Within HSE06 on r2SCAN geometries, an In atom (bonded to 5 O; 3.79 Å from the defect) at interstitial H (charge +1; as a hydroxyl; nearest metals Ga at 2.3 Å, Ga at 2.4 Å, Ga at 2.7 Å, Ga at 3.0 Å and Ga at 3.0 Å) in amorphous In-Ga-Zn-O (In:Ga:Zn = 1:4:1) (remark: such values missed their lab check, which had only other elements; a learned potential made the glass) is found to have a quadrupole coupling C_Q of ¹¹⁵In of 126 MHz.

Ag on Al's site in alpha-Al2O3 (R-3c) (charge -1, spin 1/2, about C1 symmetry, nucleus: O with 3 Al at 1.80 to 1.92 Å and 1 Ag at 2.27 Å, 2.27 Å from the atom with the most spin) was studied in HSE06, where its net p spin on the atom (in its PAW sphere) equals 0.044 electrons.